Computed values

crystal & system & functional & remark & Cd Bader charge [e] & total net charge on the ligands (Bader) [e] & outward displacement Δz of the cadmium atom [Å] & length of the shortest bond between Cd and a surface atom [Å] & Nb(Cd–surface), remaining \\
\hline
CdF2(111) facet & top Cd atom (originally bonded to 7 F) carrying 2 OCH3 (the surface has 2 F fewer), 1.50 nm² cell & r2SCAN+rVV10 & a state may be metastable & 1.47 & -1.27 & 0.02 & 2.33 & 5 \\